Simulation summary

PBEsol run on orthorhombic SrGaAlTe2S2 (Pnc2) (remark: doubtful) finished: reciprocal of the direction-averaged inverse hole effective mass = 1.233 mₑ
HSE06 run on monoclinic Zn2Sn3O8 (C2/m) finished: atomic volume = 12 A^3/atom